| crystal | system | functional | remark | result |
|---|---|---|---|---|
| amorphous Si<sub>2</sub>N<sub>2</sub>O with NH<sub>2</sub>, OH and NH surface densities of 1.7, 3.4 and 3.4 nm⁻², respectively | etch step (*NH)2(*O)Si(OH) + HF(g) + NH3(g) → (*NH)2(*O)SiF + H2O(g) + NH3(g) (HF replacing OH, with NH3 as the proton's relay), at the Si that starts bonded to O at 1.62, O at 1.66, N at 1.70 and N at 1.73 Å, whose 1.62 Å bond breaks, 1.18 nm² cell | r²SCAN+rVV10 | one patch of a glass that a learned potential made; one site of one small amorphous model; the saddle covers only a later part of the step; the surface is metastable, as it has a lower form | ZPE(TS) − ZPE(separated reactants) 0.21 eV |
| Ge(111), with one H on each top Ge atom | etch step (*Ge)SiBr3 + Br(g) → *Ge• + SiBr4(g) (Br• breaking the last Si-Ge back bond, from the Si side), 1.25 nm² cell | r²SCAN+rVV10 | its electronic state is in doubt; without the halogen atom's spin-orbit coupling | zero-point correction to the apparent activation barrier, measured from the separated reactants 0.00 eV; zero-point energy correction to the reaction energy, from separated reactants to separated products 0.00 eV |
| MgAl<sub>2</sub>O<sub>4</sub> (amorphous) | reaction Al-O + HF → Al-F + H-O of one molecule with one Al-O bond, at one 1.84 Å bond picked for a low transition state, with the attacked Al bonded to 5 O, and the leaving O to 2 Al and 1 Mg at angles of 94° and 141° to the bond | r²SCAN+rVV10 | a learned potential made the glass; the attacked bond doesn't fully break | zero-point energy correction to the transition-state energy relative to the free gas and the empty glass 0.04 eV |
| amorphous Zr2Al2O7 | reaction Al-O + H2 → Al-H + H-O of one molecule with one Al-O bond, at one 1.81 Å bond picked for a low transition state, with the attacked Al bonded to 5 O, and the leaving O to 1 Al and 2 Zr at angles of 101° and 125° to the bond | r²SCAN+rVV10 | a learned potential made the glass; other bonds change too; the attacked bond doesn't fully break | zero-point energy correction to the transition-state energy relative to the free gas and the empty glass 0.11 eV; zero-point energy correction to the reaction energy (relative to the free gas and the empty glass) 0.26 eV |